Ba2OHI (P-1, triclinic), ordered P-1 structure with 57% unlike-atom pairs by DFT-PBEsol (remark: doubtful: it relaxed to a cell whose proportions differ from the given one's by over 8%) → E_form -1.85 eV/atom
NaLiInSbS4 (P2/m, monoclinic) by DFT-HSE06 → mean distance between the indium site and the 6 closest atoms 2.636 Å
COTe (R3m, rhombohedral), at 1 GPa by r2SCAN+D3(BJ) → electron band mass 0.91 m_e
Hf2ZrSe4Te2 (P-3m1, trigonal), (0001) biaxial strain, ε = +1% by HSE03 (remark: doubtful: the gap is so narrow that the bands may be crossed or inverted) → calculated direct band gap 0.686 eV
Sc3Ir2Ag3 (P-62m, hexagonal) by DFT-r2SCAN → cell volume per atom 18.4 Å^3/atom
Pd6Mn5Fe (C2/m, monoclinic) by DFT-PBEsol (remark: not the ground state) → cell volume per atom 14.2 Å^3/atom
Ca2MnS3 (C2/m, monoclinic), at 6 GPa by vdW-DF → magnetization M 0.00 μB per atom
Mn2CuGe (P4/mmm, tetragonal), 90° spin-spiral state by AM05 → highest spin moment of any atom 2.584 μ_B, energy relative to the ferromagnetically initialized state 54.35 meV per Mn atom
Co5Al (P-62m), at 8 GPa by SOGGA11 → cell volume per atom 11.2 Å^3/atom
Na3GaTe4 (I-42m, tetragonal) by DFT-PBEsol → calculated E_gap 0.00 eV
YLuAu6 (Pmm2, orthorhombic) by DFT-HSE06 → calculated E_gap 0.00 eV
CsAu2Br3 (Cmcm, orthorhombic) by DFT-PBEsol (remark: without LO-TO splitting) → maximum zone-center phonon frequency (no LO-TO splitting) 201 cm⁻¹
K2In (P6/mmm, hexagonal) by DFT-PBEsol → bulk modulus B0 10 GPa
Zn2Ga2S2Se3 (P-3m1, trigonal) by SCAN+rVV10 → E_form -0.67 eV/atom
La3Hg2Sn4 (C2/m) by PET-OMAD-S (machine-learned potential) → bulk modulus B0 54 GPa
γ-Si3N4 (Fd-3m, cubic), (111) biaxial strain, ε = -1.5% by DFT-r2SCAN → median optical transition energy 11.39 eV, strain energy Es 10.85 meV atom⁻¹, mean biaxial stress (tension positive) -13.87 GPa
NaLi2Ba3SbBi2 (Amm2, orthorhombic) by DFT-PBEsol → cell volume per atom 33.0 Å^3/atom
γ-TiAl (P4/mmm), -0.5% uniaxial strain along [001] by DFT (LDA) → calculated E_gap 0.00 eV [observed: unstrained TiAl (phase not stated): band gap 0 eV (metallic, no gap)]
Ca2CoAlO6 (C2/m, monoclinic), cell parameters taken from Ca2IrAlO6 by HSEsol → magnetization M 0.20 μB per atom
Ni5Cu2Au2 (Immm, orthorhombic), (001) biaxial strain, ε = -2% by DFT-PBEsol → magnetization M 0.19 μB per atom
Co2Ni3Pt5Cu6 (P1, triclinic), ordered P1 structure with 47% unlike-atom pairs by DFT-PBEsol → magnetization M 0.35 μB per atom
YCuF6 (R-3, rhombohedral) by PBEsol+U (remark: doubtful) → orientationally averaged effective hole mass (harmonic average) 4.259 m_e
NbAlF5 (Immm) by mBEEF (remark: doubtful: a missing or small moment may come from starting with too little spin, or none) → D(E) averaged from about 0.2 eV below to about 0.2 eV above EF 0.980 states/eV per atom
Sc5AsTe4 (Immm, orthorhombic) by DFT-r2SCAN → a-axis length 4.071 Å, b 5.787 Å, length of lattice vector c 20.80 Å, mass density 5.489 g/cc, nearest-neighbor distance averaged over all atoms 2.840 Å